Formula, Functional, Remark, Enthalpy change of the reaction at 298 K [eV]
reaction MoOF4(g) + 3 HCOOH(g) → Mo(s) + 3 CO2(g) + H2O(g) + 4 HF(g), ωB97M(2) with measured sublimation enthalpies, the same calculation in ωB97M-V missed its lab check, -0.28
reaction 4/3 RuOF4(g) + 4/3 SiH4(g) → Ru(s) + 1/3 RuO4(g) + 4/3 SiF4(g) + 8/3 H2(g), CCSD(T) with measured sublimation enthalpies, -, -13.31
the reaction Rh(CH2CHCH2)(CO)2(g) + 1/2 NH3(g) → Rh(s) + 5/6 CH3CHCH2(g) + 1/2 HCN(g) + 2 CO(g) + 1/2 H2(g), ωB97M-V with measured sublimation enthalpies, this method missed its lab check, 0.49